compound	symmetry	case	method	result
tin lead silicide SnPb6Si	P3m1, #156	-	optB88-vdW	computed band gap 0.00 eV
calcium rhodium silicide CaRhSi	P4/nmm, #129	-	SevenNet-0 (machine-learned potential)	average volume per atom 20.2 Å3/atom
MoWB	Cmcm	on the lattice of NbWB	PBEsol	room-temperature resistivity 19.4 μΩ-cm
Ti2HfC3	Immm	-	LDA	average volume per atom 10.5 Å3/atom
Ti3Cu2 intermetallic	I4/mmm, #139	at 2 GPa	PBEsol	D(E) averaged from about 0.2 eV below to about 0.2 eV above E_F 1.043 states/eV per atom
K2NaLiS2	P-4m2	-	PET-MAD-S 1.6 (machine-learned potential)	heat of formation -1.36 eV per atom
barium cadmium bismuth fluoride BaCdBiF	P4/nmm, #129	same cell size and shape as BaMgBiF	WC	computed band gap 0.16 eV
Mo2CrMn3	R-3m	-	MACE-MPA-0 (machine-learned potential)	G_VRH 87.67 GPa; Young's modulus (Voigt–Reuss–Hill average) 230.4 GPa; stiffness matrix element C11 318.2 GPa; stiffness matrix element C12 151.6 GPa; stiffness matrix element C13 145.1 GPa; stiffness matrix element C33 342.2 GPa
Si2CGe	P-4m2, #115	at 5 GPa	MS-PBEl	D(E) averaged from about 0.2 eV below to about 0.2 eV above E_F 0.160 states/eV per atom; ⟨v_F⟩ 4.617 10⁵ m/s
sodium bismuth tin oxide NaBiSn2O6	R3, #146	-	r²SCAN	heat of formation -1.70 eV per atom
hafnium titanium nitride Hf3TiN3	R3m, #160	-	r²SCAN+D3(BJ)-ATM	average volume per atom 12.5 Å3/atom
potassium sodium zinc fluoride K2NaZnF6	I4/m, #87	-	PBEsol	lattice parameter a 5.848 Å; c lattice constant 8.331 Å; volumetric mass density 3.270 g/cm³; nearest-neighbor distance averaged over all atoms 2.138 Å